DFT results

Compound & Symmetry & System & observed & Method & Remark & Electron effective mass [electron masses] \\
\hline
Sn₂Ge₂SeTe₃ & Cm, No. 8 & +0.75% axial strain in the [001] direction & - & GLLB-SC & doubtful & 0.20 \\
ZrTiO4 & P-4m2 & on the lattice of GeTiO4 & - & PBE & doubtful & 1.12 \\
Cd₈S₇Se & P3m1, No. 156 & - & - & LDA & - & 0.09 \\
HfTi3O8 & P2/m & - & - & PBE & doubtful & 0.92 \\
Ba₃SnTi₂O₉ & P4/mmm, No. 123 & under 8 GPa & - & AM05 & - & 0.61 \\
Hf3ZrO8 & Pmm2 & - & - & PBEsol & - & 0.94 \\
LiAlO₂ & P4₁2₁2, No. 92 & (001)-plane biaxial strain: -0.8% & - & r2SCAN & - & 0.48 \\
RbLaHf₂S₆ & P4/mmm, No. 123 & - & - & SCAN & - & 0.28 \\
Pb3Ti2SnO9 & Pm & +2% biaxial strain in the (001) plane & - & PBE+U & - & 0.86 \\
In₈TeSSe₆ & R3m, No. 160 & (0001)-plane biaxial strain: -1% & - & PBE+D3(BJ) & - & 0.09 \\
Li₂CdSiTe₄ & I4̄, No. 82 & - & - & r2SCAN & - & 0.62 \\
Pb₇Bi₄Se₁₃ & C2/m, No. 12 & +1% axial strain in the [100] direction & - & LDA & - & 0.12 \\
Ge₈SSe₇ & Cm, No. 8 & -2.25% axial strain along [010] at fixed cross-section & - & GLLB-SC & - & 0.25 \\
HfSiO₄ & Cmmm, No. 65 & - & - & SCAN & - & 0.55 \\
InAlPAs & Pmm2, No. 25 & +2% axial strain along [100] at fixed cross-section & - & PBEsol & - & 0.09 \\
TiWO₅ & C2, No. 5 & - & - & AM05 & doubtful & 2.11 \\
Zn2HfGeO6 & R3 & at 4 GPa & - & r2SCAN & - & 0.33 \\
Sr₂TiSnO₆ & P4/mmm, No. 123 & under 5 GPa & - & PBEsol & doubtful & 1.70 \\
SiO2 & Fd-3m & +3.6% uniaxial strain along [001], other dimensions held & SiO2 (amorphous): electron mass = 0.5 m_e (film, tunnelling effective mass, thermally grown thin oxide, Fowler-Nordheim tunnelling) & r2SCAN & - & 0.58 \\
6H-SiC & P6₃mc, No. 186 & (112̄0)-plane biaxial strain: -1.2% & unstrained SiC (6H, P63mc): electron mass = 0.69 m_e & GFN1-xTB (tight binding) & - & 0.59 \\
Sn3SiO8 & R-3 & +3% uniaxial strain along [11-20] & - & LDA & - & 0.17 \\
Sn₂GeSi₅ & Cmm2, No. 35 & - & - & PBEsol & doubtful: the gap is so narrow that the bands may be inverted & 0.35 \\
InSbSe₂ & P3m1, No. 156 & - & - & AM05 & - & 1.38 \\
HfZrO₄ & Pc, No. 7 & under 10 GPa & - & PBE & doubtful & 1.77 \\
CdMnTe2 & Cm & +0.75% biaxial strain in the (001) plane & - & PBE & - & 0.14 \\
Hf₂TiO₆ & Immm, No. 71 & - & - & PBEsol & doubtful & 2.46 \\
Sb₂STe₂ & - & 2D sheet & - & PW91 & - & 0.16 \\
MgCd₂ZnS₄ & P3m1, No. 156 & +2% axial strain in the [11̄00] direction & - & PBEsol & - & 0.17 \\
InAl5P6 & P31m & - & - & PBE & doubtful & 0.34 \\
Ga₂SeS & P6₃mc, No. 186 & +1.5% (0001) biaxial strain, out-of-plane dimension fixed & - & r2SCAN & - & 0.17 \\
SrPbTi₂O₆ & P4/mmm, No. 123 & - & - & PBEsol & doubtful & 0.62 \\
Li₂TaNbO₆ & R3, No. 146 & under 4 GPa & - & revPBE & doubtful & 1.19 \\